interstitially incorporated O close to where an amorphous Al2O3 film meets a single layer of MoS2 (0.2 Å into the monolayer MoS2 from interface 1, bonded to 1 S at charge 0, bonded to 1 Al + 1 S at charge -2) was studied in TASK (remark: one site in one model; one charge is only metastable; includes a wider rearrangement of the stack; the defect moves or rebonds away from this site; not converged with the cell's size; the same calculation in HSE06 missed its lab check), where its 0/-2 transition energy above the valence-band top of single-layer MoS2 equals 2.30 eV.